Computed values

formula; case; theory; remark; ΔG at 25 °C from the lower to the upper of the two points defining the ωB97M-V barrier [kJ/mol]
aqueous cleavage of the Si-O bond of SiF-O at a corner of the cube Si8O12, whose other corners bear H (a cluster model of SiO2) by OH⁻; plus 3 explicit H2O, etchant conc. 1 M, proceeding associatively; B3LYP-D4/C-PCM; this method missed its lab check; 47.9